First-principles data

As$_2$CoO$_4$ (space group P4$_2$/m) was studied in r²SCAN+U, where its convex hull distance ΔE$_{hull}$ equals 0.0 meV atom⁻¹ and its volumetric mass density equals 4.56 g/cm^3. C$_{18}$H$_8$N$_5$S$_2$ (space group P2$_1$/m) was studied in r²SCAN+rVV10, where its atomic volume equals 11.1 Å³/atom.